Calculated properties

Compound; Space group; System; Functional; Surface energy per unit area [J/m2]
tetragonal Sc4AsTe3; I4/mmm, no. 139; (100) surface plane, 11.4 Å slab; PET-MAD-S 1.6 (machine-learned potential); 0.33